According to PBE, Pd₂Pt₂GeSi₃ [Pm, No. 6] has a volume per atom of 15.6 Å³/atom.

At the PET-OMat-S (machine-learned potential) level, AuSbSn₂ [P-3m1, No. 164] shows a volume per atom of 27.6 Å³/atom.

According to LAK, LiPdCu [Imma, No. 74] has a volume per atom of 16.0 Å³/atom.

According to PBEsol, TiHf₂C₂N [I4mm, No. 107] (uniaxially strained by -1.5% along [110]) has a volume per atom of 11.1 Å³/atom.

According to PET-OMAD-S (machine-learned potential), TaSbSe₅ [I4mm, No. 107] has a volume per atom of 44.6 Å³/atom.

At the PBE level, ordered HgS₀.₆Se₀.₄ [R3m, No. 160] shows a volume per atom of 28.5 Å³/atom.

According to r2SCAN, HfGeSi2O8 [C2/m] has a volume per atom of 9.3 Å³/atom.

According to PBEsol, Sr₂TiNbO₆ [P4/mmm, No. 123] (uniaxially strained by +1.5% along [100]) has a volume per atom of 12.5 Å³/atom.